Calculated properties

HSE06 run on BaS3Se3Ta2 [Cm, monoclinic] (remark: doubtful: the cell and its end members may not have kept one structure) finished: ΔH_mix relative to BaTa2S6 (C2/m) and BaTa2Se6 (C2/m) = -5.888 meV/atom